Computed values

With linear response in PBEsol, we obtain for Ra₃Ba in Pm3̄m an electron-phonon coupling constant λ of 0.31.

With r2SCAN+rVV10, we obtain for K₄HfTe₃Cl₂ in Cmcm a density ρ of 3.94 g/cm^3, an energy relative to competing phases of 34 meV/atom and a cohesive energy of 3.64 eV atom⁻¹.

Calculations on zirconium triselenide in P2₁/m with DFT-r2SCAN yield an electronic part of the relative permittivity (εel) of 9.31.

Calculations on Y₂P₄O₁₃ in C222₁ with at 0 K, r2SCAN yield a largest component of the clamped Pockels tensor of 0.05 pm/V, a largest clamped electro-optic figure of merit n³r/ε with ε along the field of 0.03 pm/V and a clamped n³r along the optimal direction of 0.2 pm/V.